crystal  space group  case  functional  result
InAlAs (In fraction 0.378)  No. 216  randomly substituted solid solution  r2SCAN+rVV10  E_mix 10.4 meV atom⁻¹; alloy interaction parameter 0.088 eV per shared site; ρ_calc 4.56 g/cm³; (V − V_Vegard)/V_Vegard -0.4 %
GaMo4Te4Se4  No. 216  neutral vacancy on the Te sublattice (V_Te), tellurium-rich environment  r2SCAN meta-GGA  E_f 2.18 eV